{"compound": "Al3B5N5P3", "space_group": "P3m1, #156", "method": "LDA", "density of states within about 0.4 eV of the Fermi level [states/eV per atom]": 0.290}
{"compound": "NiVO4", "space_group": "C2/m, #12", "system": "uniaxial ε_[010] = +3%, ε⊥ = 0", "method": "GGA-PBEsol", "density of states within about 0.4 eV of the Fermi level [states/eV per atom]": 0.382, "spin polarisation near the Fermi level [%]": 17.33, "largest spin moment on one atom [μB]": 0.229}
{"compound": "SrCaNb2O6", "space_group": "Pmn21", "method": "LDA", "density of states within about 0.4 eV of the Fermi level [states/eV per atom]": 0.297}
{"compound": "W2Ru2Cu3Ni", "space_group": "Cm", "method": "r2SCAN+rVV10", "density of states within about 0.4 eV of the Fermi level [states/eV per atom]": 0.702}
{"compound": "TiFePb", "space_group": "Cmcm, #63", "method": "GGA-PBEsol", "density of states within about 0.4 eV of the Fermi level [states/eV per atom]": 1.108, "largest spin moment on one atom [μB]": 1.448}
{"compound": "Sr2Fe2O5", "space_group": "Pbcm, #57", "system": "-0.8% uniaxial deformation along [010]", "method": "r2SCAN+rVV10", "density of states within about 0.4 eV of the Fermi level [states/eV per atom]": 0.175, "spin polarisation near the Fermi level [%]": -62.57, "largest spin moment on one atom [μB]": 3.806, "measured": "unstrained Sr2Fe2O5 (Pnma): ordered moment = 4.5 μB (for Fe, 77 K)"}
{"compound": "Y3Ni3Mg2N2", "space_group": "R-3m, #166", "method": "r²SCAN", "density of states within about 0.4 eV of the Fermi level [states/eV per atom]": 0.483}
{"compound": "Zn5MnPt6", "space_group": "Immm", "method": "GGA-PBEsol", "remark": "not the ground state", "density of states within about 0.4 eV of the Fermi level [states/eV per atom]": 0.272, "spin polarisation near the Fermi level [%]": 0.96, "shear modulus (Hill average) [GPa]": 76.59, "Young's modulus (Hill average) [GPa]": 204.1, "largest spin moment on one atom [μB]": 3.752, "Poisson's ratio (Hill average)": 0.332}
{"compound": "Mg2HfZrRh2Ga2", "space_group": "P-4m2, #115", "system": "P-4m2 ordering, 100% unlike pairs", "method": "BEEF-vdW", "density of states within about 0.4 eV of the Fermi level [states/eV per atom]": 0.479}
{"compound": "Zr10CrW", "space_group": "P-1, #2", "system": "(001)-plane biaxial strain: +1.6%, cell clamped out of plane", "method": "GGA-PBEsol", "density of states within about 0.4 eV of the Fermi level [states/eV per atom]": 1.397, "energy relative to the unstrained cell [meV/atom]": 7.817, "mean in-plane stress, positive in tension [GPa]": 3.632}
{"compound": "Ti5Si3", "space_group": "P63/mcm", "method": "AM05", "density of states within about 0.4 eV of the Fermi level [states/eV per atom]": 0.692}
{"compound": "InB7P6As2", "space_group": "P3m1, #156", "system": "(0001) in-plane biaxial strain of +1.6%", "method": "HSE06+D3(BJ)", "density of states within about 0.4 eV of the Fermi level [states/eV per atom]": 0.073}